According to r2SCAN, trigonal LuAu₃O₆ (space group P3₁21, no. 152) has a r2SCAN electronic dielectric constant of 6.34. According to r2SCAN, tetragonal Ti₂Co₂GeTe (space group I-42d, no. 122) has a r2SCAN electronic dielectric constant of 18.54. According to r2SCAN, orthorhombic ZnIn₂SiN₄ (space group Pmn2₁, no. 31) has a r2SCAN electronic dielectric constant of 5.86. At the r2SCAN level, BeGa2Te4 (space group I-4) shows a r2SCAN electronic dielectric constant of 8.98. According to r2SCAN, orthorhombic TlBO₃ (space group Pnma, no. 62) has a r2SCAN electronic dielectric constant of 4.34. According to r2SCAN, orthorhombic B₁₀O₉N₄ (space group Amm2, no. 38) has a r2SCAN electronic dielectric constant of 2.51. According to r2SCAN, monoclinic CaYGaGeO₆ (space group P2₁, no. 4) has a r2SCAN electronic dielectric constant of 4.06. According to r2SCAN, monoclinic HgPdO₂ (space group C2/m, no. 12) has a r2SCAN electronic dielectric constant of 8.21. At the r2SCAN level, tetragonal Si₃₉C₄₁ (space group P-42m, no. 111) shows a r2SCAN electronic dielectric constant of 6.57. According to r2SCAN, hexagonal La₂AgPO₂ (space group P6₃/mmc, no. 194) has a r2SCAN electronic dielectric constant of 8.50. At the r2SCAN level, tetragonal Zn₅P₂Se₂ (space group P-4m2, no. 115) shows a r2SCAN electronic dielectric constant of 9.01. At the r2SCAN level, zinc blende ZnSe shows a r2SCAN electronic dielectric constant of 6.39. When ZnSe (F-43m) is measured, the electronic permittivity is 5.7. According to r2SCAN, monoclinic NaLi₂CaAlSiN₄ (space group Pc, no. 7) has a r2SCAN electronic dielectric constant of 4.31. According to r2SCAN, cubic Y₃BiO₆ (space group Ia-3, no. 206) has a r2SCAN electronic dielectric constant of 4.35. According to r2SCAN, rhombohedral CO₂ (space group R-3m, no. 166) has a r2SCAN electronic dielectric constant of 2.02. According to r2SCAN, B1 MgS has a r2SCAN electronic dielectric constant of 4.90. Experimentally, MgS (Fm-3m) has an electronic permittivity of 5.11 (rock-salt).